{"formula": "low quartz (silicon(IV) oxide)", "case": "complex of Zr replacing Si and F replacing O, charge 0, spin 1/2, about C1 symmetry, nucleus: Zr with 3 O at 1.92 to 1.95 Å and 1 F at 2.24 Å, part of the defect and with the most spin", "xc": "PBEsol on HSE06 geometries", "remark": "not checked against measurements; this charge is never the stable one; the sign means little, as η is near 1", "quadrupolar coupling constant of ⁹¹Zr [MHz]": -38.7}